Ta$_{2}$ScYO$_{8}$ (space group P2), +1.6% uniaxial strain along [010] by mBJ → computed band gap 5.3 eV
ordered ZnS$_{0.5}$Se$_{0.25}$Te$_{0.25}$ (space group P3m1) by DFT (PBEsol) → computed band gap 0.2 eV
ordered Hf$_{0.75}$Zr$_{0.25}$O$_{2}$ (space group P-42m) by HSE06@PBE → computed band gap 6.4 eV
AlYScN$_{3}$ (space group P3m1) by GW (G0W0 from PBE) → computed band gap 1.0 eV